* α-cristobalite SiO2(101) terminated by 4.9 non-geminal single silanol groups per nm², reaction O-H* + SbI3 → O-SbI2* + HI (first ligand exchange), 1.63 nm² cell: r²SCAN+rVV10 length of the new Sb-O bond in the product 1.94 Å